Computed values

Formula	System	Theory	Remark	Result
the gas-phase reaction IrI → Ir + I	-	ωB97M(2)//PBE0-D3(BJ)	not checked against measurements; spin-orbit coupling is treated only roughly	bond dissociation energy at 298 K (as an enthalpy) 258.8 kJ/mol
gaseous TeEtCl	name: chloro(ethyl)tellurium	binary-encounter-Bethe (BEB) theory on Hartree-Fock orbitals with an ωB97M-V threshold	not checked against measurements	Maxwell-averaged electron ionisation rate coefficient ⟨σv⟩ at Te = 2 eV 7e-16 m³/s; Maxwell-averaged electron ionisation rate coefficient ⟨σv⟩ at Te = 3 eV 4.4e-15 m³/s; Maxwell-averaged electron ionisation rate coefficient ⟨σv⟩ at Te = 5 eV 2.4e-14 m³/s; Maxwell-averaged electron ionisation rate coefficient ⟨σv⟩ at Te = 10 eV 1.1e-13 m³/s
amorphous InGaZnO4	H atom (neighbours Ga at 1.61 Å (which has 3 O), Zn at 2.02 Å (2 O); nearest O at 2.74 and 2.76 Å) at an O vacancy holding one H (charge -1; as H on metal; the missing O was bonded to 1 Ga and 2 Zn; nearest metals Ga at 1.7 Å, Zn at 1.9 Å, Zn at 2.1 Å, Ga at 3.2 Å and Ga at 3.6 Å)	LAK on r2SCAN geometries	such values missed their lab check, which had only other elements; a learned potential made the glass; it may ionize in a larger cell; metals trap two of the electrons, and in HSE06 such forms are almost never as stable as charge +1	²H quadrupolar coupling constant (C_Q) 0.064 MHz; quadrupolar asymmetry parameter ηQ 0.15
bond scission of adsorbed CCCHCHO that gives CCCHCO* and H* on copper (111)	-	harmonic transition-state theory on r2SCAN+rVV10//rev-vdW-DF2	the same calculation in rev-vdW-DF2 missed its lab check on barriers	log₁₀ of the forward rate constant kf (s⁻¹) at 200 °C 1.5; log₁₀ of the forward rate constant kf (s⁻¹) at 300 °C 3.6; log₁₀ of the forward rate constant kf (s⁻¹) at 400 °C 5.1; 300 °C reverse rate constant per site at unit coverages, log10(k/s⁻¹) 8.6
amorphous In2O3	O atom (neighbours In at 2.10 Å (which has 6 O), In at 2.11 Å (6 O), In at 2.13 Å (6 O)), defect-free, quenched sample 1, 1 eV broadening, energy scale calibrated to ZnO's measured peak	LAK with a full core hole on r2SCAN geometries	such values missed their lab check; a learned potential made the glass	E_onset (O K-edge, σ = 0.25 Mb) 531.31 eV; O K-edge absorption centroid position in the 528–548 eV window 538.31 eV; X-ray absorption peak energy Ep (O K edge, 1st of 3 peaks) 532.9 eV; O K-edge absorption peak energy (2nd of 3 peaks) 536.8 eV; E_peak (O K-edge absorption, peak 3 of 3) 540.1 eV
amorphous In-Ga mixed oxide with a molar In-to-Ga ratio of 1:1	O atom (neighbours Ga at 1.83 Å (which has 3 O), In at 2.24 Å (6 O), In at 2.36 Å (7 O), In at 2.59 Å (6 O); 2.9 Å from the defect) at an O vacancy (charge +1; the missing O was bonded to 1 In and 2 Ga; nearest metals Ga at 1.7 Å, Ga at 1.7 Å, In at 2.6 Å, In at 3.6 Å and In at 3.9 Å)	LAK on r2SCAN geometries	a learned potential made the glass; this form is never the stable one in HSE06	spin-up minus spin-down s-electron count in the atomic PAW sphere 0.006 electrons; p-orbital spin population in the atom's PAW sphere 0.109 electrons
amorphous SiO2 surface bearing 4.1 OH per square nanometre	etch step (*O)3Si(OH) + HF(g) → (*O)2SiF(OH) + *OH (HF breaking the Si-O back bond), reactant-state bonds at one Si centre: r(Si–O) = 1.59/1.61/1.64/1.65 Å, cell area = 1.45 nm²	transition-state theory on RPBE//r2SCAN+rVV10	r2SCAN+rVV10 missed its lab check on barriers; a higher saddle may lie on the way; one patch of a glass that a learned potential made; one site of one small amorphous model; the surface is metastable, as it has a lower form	log10 of the rate per empty site in s⁻¹ for gas-phase reactant at 1 Torr crossing the barrier at 25 °C -15.9; log10 of the rate per empty site in s⁻¹ for gas-phase reactant at 1 Torr crossing the barrier at 250 °C -8.2; log10 of the rate per empty site in s⁻¹ for gas-phase reactant at 1 Torr crossing the barrier at 600 °C -3.9; log10 of the first-order rate constant in s⁻¹ for reaction of the adsorbed reactant at 25 °C -12.2; log10 of the first-order rate constant in s⁻¹ for reaction of the adsorbed reactant at 250 °C -1.5; log10 of the first-order rate constant in s⁻¹ for reaction of the adsorbed reactant at 600 °C 4.2
amorphous TiO2	one H2 molecule, at one cell's lowest site, centred 2.29 Å from the nearest atom of the undisturbed glass, closest contact H to O 2.23 Å, at rest	r2SCAN+rVV10	a learned potential made the glass	sum of the net Bader charges of the molecule's atoms -0.02 e; separation of the bonded atoms in the molecule 0.744 angstrom; greatest distance moved by any atom of the glass 0.14 angstrom; strain energy E_strain of the host glass 0.05 eV
hydroxylated α-Al2O3(0001), with 15.3 bridging OH per nm²	band of the bend of OH bonded to two Al and Hf (the higher in wavenumber of 2 such; 2 modes per cell) at the reacting site before the step O-H* + O-HfCl3* → (O)2HfCl2* + HCl (earlier: HfCl4 binds at O-H and loses Cl as HCl), 1.4 nm² cell	GGA-PBEsol	such values missed their lab check in r2SCAN+rVV10	harmonic band position averaged over modes with intensities as weights 1090 1/cm
clean Si(100)-p(2×2) surface with asymmetric dimers	C atom (bonded to O and 2 C, and to Si of the surface) of intact adsorbed acetone, adsorption density 0.85 nm⁻²	r2SCAN on r2SCAN+rVV10 geometries	-	ground-state QTAIM charge of C -0.07 e; final-state Bader charge of C, including the core-hole charge -0.83 e; adsorbate Bader electron gain in the core-hole state (overstates charge transfer) 0.41
hydrogen-transfer step N₂H₄* + Me-amd* → NH₂NH* + HMe-amd* over Ir(111)	HMe-amd: N,N'-dimethylacetamidine, Me-amd: N,N'-dimethylacetamidinate	rev-vdW-DF2	the barrier may be too low, as DFT didn't follow the whole path	N-H separation at the saddle point for the dissociating bond 1.32 angstrom; dTS(N-H), forming bond 1.29 angstrom; ν_imag of the transition state (magnitude, slab frozen) 1137 1/cm; net Bader charge of the adsorbate at the transition state -0.04 e; change in forward activation energy on including zero-point energy -0.13 eV
K–Ca pair (neutral atoms, isolated)	lowest-energy spin-unrestricted solution found	scalar-relativistic r2SCAN	-	net number of unpaired electrons at 0.6 Å 3; net number of unpaired electrons at 0.7 Å 3; net number of unpaired electrons at 0.8 Å 5; net number of unpaired electrons at 0.9 Å 5; net number of unpaired electrons at 1 Å 3; net number of unpaired electrons at 1.1 Å 3
W (110), bare	inhibitor layer of 1-octanethiol (bound by OctSH → C8H17S* + ½ H2), surface cell area 1.48 nm²	optB88-vdW//r2SCAN+rVV10	r2SCAN+rVV10 missed its lab check on layers' densities and losses	incremental reaction energy per molecule from 4 to 4.7 molecules per nm² -2.17 eV; incremental reaction energy per molecule from 4.7 to 5.4 molecules per nm² -2.60 eV; incremental reaction energy per molecule from 5.4 to 6.1 molecules per nm² -3.57 eV; incremental reaction energy per molecule from 6.1 to 6.7 molecules per nm² 1.75 eV
reaction cyclo[C(C(C)2)CCC(CH3)(O)CHCH]* → cyclo[C(CC)CCC(CH3)(O)CHCH]* + C* on Ru(10-11)	-	r2SCAN+rVV10//rev-vdW-DF2	the same calculation in rev-vdW-DF2 missed its lab check	transition-state energy relative to the adsorbed reactant 0.71 eV
amorphous mixed oxide of indium, gallium and zinc in the atomic proportions 3:1:2	O atom (bonded to 2 In and 1 Ga; 1.69 Å from the defect) at interstitial H (charge -1; as a hydroxyl; nearest metals Zn at 2.3 Å, Ga at 2.4 Å, Zn at 2.7 Å, In at 2.8 Å and Ga at 2.8 Å)	r²SCAN	such values missed their lab check; a learned potential made the glass; it may ionize in a larger cell; metals trap two of the electrons, and in HSE06 such forms are almost never as stable as charge +1; includes a lasting rearrangement of the glass	nuclear quadrupole coupling constant C_Q of ¹⁷O 4.21 MHz; quadrupolar asymmetry parameter ηQ 0.41
exit-channel complex of the gas-phase MoF5 + BH3 → MoHF4 + BH2F ligand exchange	multiplicity = 2	ωB97X-D3(BJ)	-	B–F distance (bond formed in the reaction) 1.50 angstrom; B-F MBO (bond formed on reaction) 0.68
O3 on clean Cu2O(111)	adsorbed without dissociation, 0.81/nm²	r2SCAN+rVV10	the gap nearly closes, so it's sensitive to the cell and method; distant slab atoms move, so it may depend on the cell's size; the surface is metastable, as it has a lower form	net Bader charge of the adsorbate -0.97 e; adsorption-induced change in vacuum level, ΔE_vac 0.26 eV
a-HfO2 slab with 6.7 surface OH per nm²	reaction [C4H9S]* + Hf(MeCp)2Me2 → Me* + [C4H9S]Hf(MeCp)2Me (Hf(MeCp)2Me2 = dimethylbis(methylcyclopentadienyl)hafnium) at a full inhibitor layer of butanethiol (bound by BuSH + OH* → C4H9S* + H2O; 3.3 per nm²), less one molecule per cell,, lateral cell area 1.19 nm², under 10 Pa of gas	transition-state theory on HSE06-D3(BJ)//r2SCAN+rVV10	not checked against measurements; one patch of a glass that a learned potential made; with estimated vibrations	log10(r_net / s⁻¹) per site at 150 °C, competing reactions neglected -16.1; log10(r_net / s⁻¹) per site at 250 °C, competing reactions neglected -12.2; log10(r_net / s⁻¹) per site at 350 °C, competing reactions neglected -9.6
amorphous In-Ga-Zn oxide (In:Ga:Zn = 4:1:1)	O atom (neighbours Zn at 1.97 Å (which has 4 O), In at 2.17 Å (5 O), In at 2.25 Å (6 O), In at 2.33 Å (6 O)), defect-free, quenched sample 1	HSE06 ΔSCF on r2SCAN geometries	not checked against measurements; a learned potential made the glass	O 1s BE shift vs. mean O BE of the defect-free film -0.19 eV
thermal ALD of Mo on Mo(110) from Mo(C6H6)(CO)3, then H2	doses: 10 Pa for 2 s then 100 Pa for 10 s, with 5 s purges	a mean-field microkinetic model on r2SCAN+rVV10//rev-vdW-DF2 (worse than guessing on published processes)	this model missed its lab check; the model has no sink for the precursor's carbon, so any that stays limits growth; no growth of Mo, with solid MoC favoured; that may be false, as this functional puts deposition too far uphill; the precursor alone deposits more if its residues can form a compound; not yet steady	net GPC (Mo, 300 °C) 0.033 atoms/nm²
gas-phase reaction AlH2Cl → AlH + HCl	-	rev-vdW-DF2//PBE0-D3(BJ)	the same calculation in ωB97M-V missed its lab check	ΔHr(T = 298 K) 264.1 kJ/mol
bare W(110) versus amorphous Si3N4 with 4.3 NH2 and 4.3 NH per nm²	initial uptake of tetrakis(dimethylamido)hafnium after the inhibitor 1-hexyne (100 Pa; a full layer wherever it stays), precursor at 10 Pa	transition-state theory on optB88-vdW//r2SCAN+rVV10 (no better than guessing on published processes)	r2SCAN+rVV10 missed its lab check on sticking probabilities; first steps on ideal surfaces, not a film's selectivity; one patch of a glass that a learned potential made; the slab has a lower form; this approach missed its lab check on selectivity; uptake on W(110) is rough	log10 of the ratio of the uptake rate on W(110) to that on Si3N4 at 150 °C -59.9; log10 of the ratio of the uptake rate on W(110) to that on Si3N4 at 250 °C -48.8; log10 of the ratio of the uptake rate on W(110) to that on Si3N4 at 350 °C -41.0
product complex of the gas-phase ligand exchange SiH2Cl2 + Al(N(CH3)2)3 → SiH2ClN(CH3)2 + Al(N(CH3)2)2Cl	calculated as a singlet	ωB97M-V//ωB97X-D3(BJ)	not checked against measurements	ΔH_298 with respect to the isolated reactants -187.7 kJ/mol
O-for-N substitution at the (10-10) 180° domain wall of wurtzite-structure AlN	IDB* zigzag wall, q = +1, 185 Å² of wall per defect	r2SCAN+rVV10	-	shortest bond length of O at its most favorable position at the domain wall 1.92 angstrom; Bader charge of O at its most stable site at the domain wall -1.79 e; shortest bond length of O in the energetically favored domain 1.95 angstrom; Bader partial charge of the oxygen atom in its preferred domain -1.80 e
Zn–Ba pair (neutral atoms, isolated)	lowest electronic state found, relative to the separated-atom limit	scalar-relativistic LDA	not checked against measurements	interatomic potential at 0.7 Å 768.0 eV; interatomic potential at 0.8 Å 459.4 eV; interatomic potential at 0.9 Å 277.3 eV; interatomic potential at 1 Å 172.5 eV; interatomic potential at 1.1 Å 111.1 eV; interatomic potential at 1.2 Å 73.66 eV
GaAs(100)-(2×2), ending in As dimers with one H each	surface As atom (bonded to 2 Ga and As; level with the surface's top heavy atom; one of 4 alike)	r2SCAN ΔSCF on r2SCAN+rVV10 geometries	its lab check passed, but had no case like this	arsenic 3d5/2 core-electron binding energy shift (ΔCEBE) from the same level in the substrate 0.10 eV; As 3d5/2 core-level shift excluding final-state screening, relative to the same line of the substrate 0.00 eV; final-state component of the As 3d5/2 CLS (referenced to the substrate line) 0.10 eV
single Li atom on S-deficient freestanding monolayer 1H-WS2, one S atom removed from the top surface	landing site when arriving from above	r2SCAN+rVV10	this method missed its lab check	height relative to the layer mid-plane (negative below) 2.39 angstrom
P–Ru pair (neutral atoms, isolated)	lowest electronic state found, relative to the separated-atom limit	scalar-relativistic MP2	not checked against measurements; far from CCSD(T), as second order isn't enough	interatomic potential at 2 Å -4.808 eV
hexagonal gallium nitride	nitrogen-on-gallium antisite (N_Ga), charge +1, spin 1/2, about C3v symmetry, nucleus: Ga with 4 N at 1.91 to 2.04 Å, 2.91 Å from the atom with the most spin, mean of 3 alike	HSE	the isotropic part lacks core polarization	⁶⁹Ga principal hyperfine coupling constant (smallest in magnitude) 51.9 MHz; ⁶⁹Ga A-tensor eigenvalue of intermediate magnitude 52.6 MHz; largest-magnitude principal value of the ⁶⁹Ga hyperfine tensor 77.8 MHz
H-covered 4H-SiC(000-1) with bilayer steps	reaction CH3(g) + H* → CH4(g) (abstraction by a radical) at a surface Si atom at a step's edge, 2.62 nm² cell	transition-state theory on HSE06-D3(BJ)//r2SCAN+rVV10	r2SCAN+rVV10 missed its lab check on barriers	base-10 logarithm of the per-site rate (s⁻¹, per free site) of barrier crossing from the gas at 1 Torr and 1100 °C 4.1; base-10 logarithm of the per-site rate (s⁻¹, per free site) of barrier crossing from the gas at 1 Torr and 1350 °C 4.2; base-10 logarithm of the per-site rate (s⁻¹, per free site) of barrier crossing from the gas at 1 Torr and 1600 °C 4.3
otherwise hydrogen-terminated Ge(001) 2x1 surface	reaction SiH2Cl* + H* → SiH2* + HCl(g) (elimination from an adsorbed fragment; the group's Cl leaves with the other site's H) at neighbouring atoms of two dimers in one row (Ge-SiH2Cl and Ge-H), 2.56 nm² supercell	rev-vdW-DF2//r2SCAN+rVV10	not checked against measurements; the path's product lies well above the lowest	reaction energy to the separated products 2.53 eV; ΔE_rxn (adsorbed products, before desorption) 2.21 eV; product desorption energy 0.32 eV
Si dangling bond back-bonded to two N and one O near the Si2N2O/Si(001) interface	3.5 Å into the amorphous Si2N2O from interface 1, total charge +1, reaction: among the atoms of Si-H + H on an anion, a step that breaks O-H and forms H-H	HISS	one path at one site in one model; a more direct path may be much lower; the H2 is bound to the site; not checked against measurements	relative energy of the transition state (zero: isolated neutral dangling bond + gaseous H2 + hole at the top of the Si valence band) -0.12 eV